Q: What does DFT-r2SCAN give for Ni4TiGeRe4Te2O28 in P312?
A: The site magnetic moment (max.) is 1.66 μ_B, the saturation magnetic polarisation J_s is 0.00 T and the energy change from FM to the most stable non-FM ordering is -3 meV per magnetic atom.